Simulation summary

2H-AlN, Be atom occupying an Al lattice site neighboring a N-site vacancy, charge -1, spin 1/2, about Cs symmetry, nucleus: N with 4 Al at 1.86 to 1.94 Å, 4.78 Å from the atom with the most spin, mean of 2 alike
functional: HSE06
principal component of A(¹⁴N) with the smallest absolute value: 23.3 MHz
¹⁴N A-tensor eigenvalue of intermediate magnitude: 23.5 MHz
principal ¹⁴N hyperfine coupling constant of largest magnitude: 29.2 MHz
part of the ¹⁴N hyperfine constant a_iso due to core-electron spin polarization: -1.39 MHz

c-BN, O atom occupying a N lattice site neighboring a B-site vacancy, charge +1, spin 3/2, about C3v symmetry, nucleus: N with 4 B at 1.57 Å, 2.41 Å from the atom with the most spin, mean of 3 alike
functional: HSE06
remark: a state with opposed spins is lower; not HSE06's ground state
principal component of A(¹⁴N) with the smallest absolute value: 1.57 MHz
¹⁴N A-tensor eigenvalue of intermediate magnitude: 1.58 MHz
principal ¹⁴N hyperfine coupling constant of largest magnitude: 5.30 MHz
part of the ¹⁴N hyperfine constant a_iso due to core-electron spin polarization: -1.13 MHz